r2SCAN gives NdZn3 (space group Pnma) a lightness (L*) of 79, an a* (CIELAB colour) of 3, a b* (CIELAB color) of 0.00 and a C*ab of 3.
r2SCAN predicts that Bi6TaO12 (space group R-3) has a lightness (L*) of 47, an a* (CIELAB colour) of -2, a b* (CIELAB color) of -3 and a C*ab of 4.
r2SCAN predicts that NbCoRuAl (space group F-43m) has a lightness (L*) of 76, an a* (CIELAB colour) of -1, a b* (CIELAB color) of -7 and a C*ab of 7.
r2SCAN gives Ba2AgGa4Si3 (space group P-4m2) a lightness (L*) of 79, an a* (CIELAB colour) of 2, a b* (CIELAB color) of 0.00 and a C*ab of 2.